Ge1 Sb4 Sn1 Te8, two-dimensional crystal
functional: DFT (r2SCAN)
remark: doubtful: the k-points may have missed a band edge, or a crossing of bands
effective mass of electrons: 0.13 m₀

Mg1 Se3 Zn2 [Imm2, No. 44], under uniaxial strain of +1.5% in the [001] direction
functional: WC
effective mass of electrons: 0.13 m₀

C2 Hf1 Si1 [P3m1, No. 156]
functional: LAK
effective mass of electrons: 0.69 m₀

Bi1 In1 Sb4 Te9, two-dimensional crystal, in-plane εxx = εyy = +1.6%
functional: DFT-PBE
effective mass of electrons: 0.57 m₀

Ga1 In2 N4 Y1 [Pm, No. 6]
functional: DFT-PBEsol
effective mass of electrons: 0.12 m₀

Hf1 O6 Sr2 Zr1 [P4/mcc, No. 124]
functional: DFT-PBE
effective mass of electrons: 0.67 m₀

Pb₂ZrTiO₆ (PZT 50/50) [I4/m, No. 87], under biaxial strain of +1% in the (110) plane
functional: DFT-PBEsol
remark: doubtful
effective mass of electrons: 0.83 m₀

SrGeO3 [R32], at 15 GPa
functional: DFT-PBE
effective mass of electrons: 0.38 m₀

tetragonal zirconium oxysulfide, +1.5% biaxial strain in (001), no Poisson relaxation
functional: DFT (LDA)
effective mass of electrons: 0.41 m₀

ordered Mg₀.₅Zn₀.₅Se [P3m1, No. 156]
functional: DFT-PBEsol
effective mass of electrons: 0.14 m₀

Pb2ZnSTe2 [P3m1]
functional: DFT-PBE
remark: doubtful
effective mass of electrons: 0.22 m₀

B1 magnesia, under uniaxial strain of -0.75% in the [110] direction
functional: PBE+D3(BJ)
effective mass of electrons: 0.35 m₀